Simulation summary

Fe$_{2}$Si$_{8}$As$_{3}$P$_{5}$ in P1, triclinic was studied in GGA-PBEsol, where its volume equals 16 Å³/atom.

Within PBEsol+D3(BJ), a chlorine-on-oxygen substitution in K$_{2}$SO$_{3}$ in P$\bar{3}$m1, trigonal (sublattice concentration 1/18) is found to have a net spin moment of the cell of 1 μB and a largest spin moment on one atom of 0.323 μB.

Within r²SCAN, a neutral phosphorus antisite on the sulfur site in Y$_{8}$As$_{3}$PS$_{3}$ in R$\bar{3}$m, rhombohedral (30-atom supercell, elemental reference states) is found to have a formation energy of 0.8 eV.

Within r²SCAN, Te (0001) in P3$_{1}$21, trigonal (film thickness 9.9 Å) is found to have a surface energy of 0.4 J/m2.

MgGaAlSe$_{2}$STe in P1, triclinic was studied in r²SCAN, where its volume equals 26 Å³/atom.

A gallium-on-tin substitution in SnSi$_{5}$C$_{6}$ in P$\bar{4}$m2, tetragonal (sublattice concentration 1/4) was studied in PET-OMAD-S (machine-learned potential), where its substitution energy equals -0.8 eV.

A (101) film of Fe4CoSi (about 11 Å thick (on the ordered crystal's own axes), with Mn for the outermost Fe) was studied in PBEsol+DMFT, where its largest lasting moment of a d shell in the paramagnet equals 3.851 μB and its largest instantaneous moment of a d shell equals 3.947 μB.

WCoGe (10$\bar{1}$0) in P$\bar{6}$2m, hexagonal (film thickness 10.4 Å) was studied in GGA-PBEsol (remark: doubtful: the cells may differ in a second way, such as a distortion that only some of them made, so their differences needn't come from the stated change), where its density of states within about 0.2 eV of the Fermi level equals 0.871 states/eV per atom, its spin polarisation near the Fermi level equals 13.98 % and its largest spin moment on one atom equals 0.226 μB.

Within HISS, RbSnCl$_{3}$ (1 0 0) in P2$_{1}$/m, monoclinic (film thickness 10.9 Å) (remark: doubtful: it includes the strain energy of another functional's geometry) is found to have a surface energy of 0.1 J/m2.

Within AM05, the (010) surface of Rb2TiBr4I2 in C2/m (3.7 Å film) is found to have an electron affinity of 4.3 eV.

Within r²SCAN, HfPt$_{4}$Ni$_{3}$ in C2/m, monoclinic (remark: doubtful) is found to have a net spin moment of the cell of 10.99 μB.

Within optB88-vdW, an arsenic-on-silicon substitution in Pd$_{2}$Si in Fm$\bar{3}$m, cubic (sublattice concentration 1/8) (remark: doubtful: it includes the strain energy of another functional's geometry) is found to have a substitution energy of 1.0 eV.

InBNP (0 1 0) in Cm, monoclinic (film thickness 4.5 Å) was studied in vdW-DF2, where its electron affinity equals 4.8 eV.

Zr$_{4}$Rh$_{4}$InGa$_{3}$ in Imm2, orthorhombic was studied in LDA (remark: doubtful: it includes the strain energy of another functional's geometry), where its energy of mixing from ZrRhGa and ZrRhIn in the P-6m2 structure equals 8.220 meV/atom.

Within GGA-PBEsol, Co$_{2}$NiCu (11$\bar{2}$0) in P3m1, trigonal (film thickness 4.9 Å) is found to have a surface energy of 2.7 J/m2.

Within vdW-DF3-opt1, a neutral missing phosphorus atom in NaInP in C2/m, monoclinic (36-atom supercell, elemental reference states) (remark: doubtful: it includes the strain energy of another functional's geometry) is found to have a formation energy of 1.3 eV.

Ta substituting for W in WAl3 in Pmm2 (1 in 8) was studied in GGA-PBEsol, where its density of states within about 0.4 eV of the Fermi level equals 0.352 states/eV per atom.

PrRu4P12 in Im-3 was studied in GGA-PBEsol, where its lattice constant a equals 8.009 Å. In experiments on it, a = 8.042 Å (filled skutterudite).

Within r²SCAN, BaYLiSe3 in P21/m is found to have an elastic Debye temperature of 257.1 K.

Within GGA-PBEsol, Cu$_{4}$CrFeSn$_{2}$S$_{8}$ in I$\bar{4}$m2, tetragonal is found to have a volume of 19 Å³/atom.

BaAg$_{4}$As$_{2}$ (0 0 1) in P4$_{2}$/mnm, tetragonal (film thickness 10.7 Å) was studied in r²SCAN+SOC (remark: doubtful: it includes the strain energy of another functional's geometry), where its surface energy equals 0.7 J/m2.

Within r²SCAN, CuMoO$_{4}$-III (0 0 1) (film thickness 17.4 Å) (remark: not the ground state) is found to have a surface energy of 0.4 J/m2.

Within HSE12s+SOC, SrSn$_{2}$Ge$_{2}$ (10$\bar{1}$1) in P$\bar{3}$m1, trigonal (film thickness 10.6 Å) (remark: doubtful) is found to have a density of states within about 0.2 eV of the Fermi level of 0.350 states/eV per atom.

Within PBEsol+SOC, NpAsTe in P4/nmm, tetragonal is found to have a density of states within about 0.4 eV of the Fermi level of 1.864 states/eV per atom, a largest spin moment on one atom of 3.171 μB and a largest orbital moment on one atom, in size of 3.374 μB.

Within HSE, Cd$_{3}$ZnSTe$_{3}$ (11$\bar{2}$0) in R3m, rhombohedral (film thickness 6.6 Å) is found to have an electron affinity of 3.5 eV.

Within r²SCAN, Ag$_{5}$F$_{4}$Br (1 0 0) in I4/m, tetragonal (film thickness 3.9 Å) is found to have an electron affinity of 4.5 eV.

KTlCu$_{2}$Cl$_{4}$ in I222, orthorhombic was studied in GGA-PBEsol, where its lowest optical phonon at the zone centre (negative if imaginary) equals 29.43 cm⁻¹, its mean electronic relative permittivity equals 3.899 and its long-wavelength refractive index (mean over directions) equals 1.975.

TaMnNi$_{5}$Rh in Pmmm, orthorhombic was studied in r²SCAN, where its mean distance from Ni to its 12 nearest neighbours equals 2.575 Å.

Within r²SCAN, Sn substituting for Po in TiPo in P63/mmc (1 in 18) (remark: doubtful: the cells may differ in a second way, such as a distortion that only some of them made, so their differences needn't come from the stated change) is found to have a substitution energy of -0.6 eV.

A cadmium-on-indium substitution (14-fold site) in Y$_{5}$AgIn$_{4}$ in P4/mmm, tetragonal (sublattice concentration 1/16) was studied in r²SCAN+D3(BJ)-ATM, where its density of states within about 0.4 eV of the Fermi level equals 0.631 states/eV per atom.

Within GGA-PBEsol, Ba3P2S8 in P-3m1 is found to have a formation energy of -1.3 eV/atom.

Within LDA, P substituting for O (site 2 of 2) in TlC4O2F2 in P-1 (12.5% P) (remark: doubtful: the moment doesn't fit the electron count, so bands are partly filled on this k-mesh) is found to have a net spin moment of the cell of 0.611 μB and a largest spin moment on one atom of 0.090 μB.